First-principles data

- hydrogen interstitial (H_i) in the vicinity of the interface between HfO2/SiO2 and Si0.75Ge0.25(001) coherently strained to silicon, 0.5 Å into the Si0.75Ge0.25 from interface 4, the lower (001) face of Si0.75Ge0.25 against SiO2, bonded to 1 Si at charge +1, bonded to 1 Si at charge -1: TASK (remark: one site in one model; one charge is only metastable; the same calculation in HSE06 missed its lab check) thermodynamic charge transition level ε(0/-1) referenced to the Si0.75Ge0.25 valence band maximum -0.02 eV
- V_Si near the interface of Si0.75Ge0.25 grown pseudomorphically on Si(001), 3.4 Å into the Si from interface 1, at a site bonded to 4 Si: r²SCAN (remark: one site in one model; a nearby site is lower; a lower state of another sort isn't counted; the same calculation in HSE06 missed its lab check) thermodynamic charge transition level ε(0/-1) referenced to the Si0.75Ge0.25 valence band maximum 0.27 eV
- near-interface Si dangling bond with one Ge and two Si back-bonds at SiO2-covered Si0.75Ge0.25(110) strained to Si, 0.9 Å into the Si0.75Ge0.25 from interface 2: TASK (remark: one site in one model; the same calculation in HSE06 failed its lab check on Si and SiC) thermodynamic charge transition level ε(0/-1) referenced to the Si0.75Ge0.25 valence band maximum 0.78 eV